At the PBE level, Ni$_2$PtFe$_3$ [Cmmm, no. 65] shows a total magnetic moment per atom of 1.63 μB per atom.